Computed values

compound, symmetry, functional, remark, E(α = 1 μm⁻¹) [eV]
PdSe2O5, C2/c, "r²SCAN with independent particles and HSE06's gap, where absorption reaches 1 per μm", 0.52 eV above the gap, 3.51